{"compound": "IrAl", "space_group": "No. 221", "system": "Ti dopant on an Ir site (TiIr)", "method": "r2SCAN", "Bader charge on Ti [e]": 0.78, "μ(Ti) [μ_B]": 1.57, "relaxation volume [Å^3]": 3.6, "minimum Ti-Al distance [Å]": 2.62, "minimum Ti-Ir distance [Å]": 3.00}
{"compound": "a free-standing (101) film of 8 cation layers cut from non-polar orthorhombic (Pbcn) HfO2", "system": "indexed on a 4.9 × 5.7 × 5.2 Å cell, with 2 H2O taken up on each face per 41 Å² cell", "method": "r2SCAN+rVV10", "remark": "not checked against measurements", "relative energy ΔE taking the bulk m-phase (P21/c) and isolated H2O at 0 K as zero [meV per cation]": 262.6, "ΔE_bulk of the parent phase relative to the m-phase (P21/c) [meV per cation]": 120.4}
{"compound": "pristine β-Ga2O3(010)", "system": "etch step *OH + *OH → *O + H2O(g) (H2O forming from OH and a neighbouring OH; once the site has reacted with 2 HCl), lateral cell size: 1.37 nm²", "method": "r2SCAN+rVV10", "remark": "the saddle covers only a later part of the step; the surface is metastable, as it has a lower form; charges from the smooth valence density", "Bader charge on the reacting H in the TS [e]": 0.69}
{"compound": "amorphous In-Ga-Zn oxide (In:Ga:Zn = 4:1:1)", "system": "Zn atom (bonded to 4 O; 3.59 Å from the defect) at an O vacancy with one H 3.7 Å away (charge -1; as H on metal; the missing O was bonded to 4 In; the metals nearest to the vacant site are Ga at 1.7 Å, In at 1.7 Å, In at 1.8 Å, In at 3.2 Å and Zn at 3.6 Å)", "method": "r2SCAN", "remark": "not checked against measurements; a learned potential made the glass; it may ionize in a larger cell; metals trap two of the electrons, and in HSE06 such forms are almost never as stable as charge +1; without the cell's charged background, about 0.2 eV higher per unit of positive charge; with the core hole its sign may differ", "Zn 1s binding energy shift without final-state effects, relative to the Zn average in the defect-free film [eV]": 0.01, "initial-state chemical shift of the Zn 1s XPS binding energy from the same atom's defect-free value [eV]": -0.09}
{"compound": "N diffusion into the Si-terminated NiSi2(111) surface", "system": "N_ads → N_sub for the weakest-bound of 3 adatoms per cell (5.9 atoms nm⁻²), minimum-energy sites, subsurface site taken within the first 2.58 Å, coadsorbates staying on the surface", "method": "r2SCAN+rVV10 on rescaled rev-vdW-DF2 geometries", "remark": "not checked against measurements; the layer reconstructs the surface, and other reconstructions may be lower; a whole plane shifted sideways, so it may depend on the slab's size; the saddle leads to a state with a displaced host atom", "overall activation barrier Ea (not ZPE-corrected) [eV]": 1.55}
{"compound": "adsorbate-free InAs(110)", "system": "reaction Bi (adatom) + As (top layer) → Bi (top layer) + As (adatom) (an adatom's exchange into the top layer), 1.57 nm² simulation cell", "method": "transition-state theory on RPBE//r2SCAN+rVV10", "remark": "not checked against measurements", "common logarithm of the reaction rate constant over the barrier (s⁻¹) at T = 400 °C": 7.1, "common logarithm of the reaction rate constant over the barrier (s⁻¹) at T = 550 °C": 8.1, "common logarithm of the reaction rate constant over the barrier (s⁻¹) at T = 700 °C": 8.8}
{"compound": "O2* → 2 O* on acac-precovered Rh(211) (1.7 acac/nm²)", "system": "1.78 nm² cell, acac: acetylacetonate", "method": "harmonic transition-state theory on rev-vdW-DF2", "remark": "this method missed its lab check on clean surfaces' barriers; an adsorbed state may be short-lived", "200 °C forward rate constant, log10(k/s⁻¹)": 11.3, "300 °C forward rate constant, log10(k/s⁻¹)": 11.6, "400 °C forward rate constant, log10(k/s⁻¹)": 11.8}
{"compound": "AlH(CH3)Cl(a) → AlHCl(a) + CH3(a), RuAl(110), Al/Ru termination", "method": "harmonic transition-state theory on r2SCAN+rVV10//rev-vdW-DF2", "remark": "the same calculation in rev-vdW-DF2 missed its lab check on barriers; only an estimate, as no saddle converged; the slab's lower magnetic state isn't used", "200 °C forward rate constant, log10(k/s⁻¹)": 9.8, "300 °C forward rate constant, log10(k/s⁻¹)": 10.2, "400 °C forward rate constant, log10(k/s⁻¹)": 10.4, "common logarithm of the rate constant of the back reaction in s⁻¹ per site, at 300 °C and unit coverages": 8.5, "log10 of the reactive sticking coefficient at 300 °C": 0.0}
{"compound": "4H-SiC", "system": "Os dopant on a Si site (OsSi), 4H polytype, charge +1, spin 1/2, on the quasi-cubic site of Si, about Cs symmetry, nucleus: Si with 4 C at 1.88 to 1.90 Å, 3.15 Å from the atom with the most spin", "method": "r2SCAN on HSE06 geometries", "net unpaired spin inside the atomic Voronoi polyhedron [electrons]": -0.001}
{"compound": "thermal ALD of ZrSi2 on Si-terminated ZrSi2(021) (axes c < a < b) from Zr(N(CH3)2)4, then SiH4, then H2", "system": "doses: 10 Pa for 2 s then 100 Pa for 10 s then 100 Pa for 10 s, with 5 s purges", "method": "a mean-field microkinetic model on rev-vdW-DF2 (worse than guessing on published processes)", "remark": "this model missed its lab check; growth from the precursor alone may be false; the model has no sink for the precursor's carbon, so any that stays limits growth; self-limited growth, with solid SiC favoured; the precursor alone deposits more if its residues can form a compound; growth that counts as self-limited may still rise with the dose", "net growth per cycle (GPC) of Si at 300 °C [atoms/nm²]": 2.9, "net growth per cycle (GPC) of Zr at 300 °C [atoms/nm²]": 1.4}
{"compound": "rutile GeO2", "system": "interstitial Mn atom (Mn_i)", "method": "DD-RSH-CAM", "remark": "a lower state may be missing; less sure for a partly filled d or f shell; the host's gap may be too wide; this method missed its lab check", "transition level ε(3+/2+) measured from the VBM [eV]": 2.87, "transition level ε(3+/2+) measured down from the CBM [eV]": 2.32, "transition level ε(2+/+) measured from the VBM [eV]": 4.46, "transition level ε(2+/+) measured down from the CBM [eV]": 0.73}
{"compound": "(111)-oriented SrF2 surface", "system": "reaction Sr(CH3COO)* + F* → Sr vacancy + SrF(CH3COO)(g) at a top Sr atom (originally bonded to 7 F), in-plane supercell area: 1.29 nm2", "method": "r2SCAN+rVV10", "remark": "not checked against measurements", "E_des of the etch product [eV]": 6.20}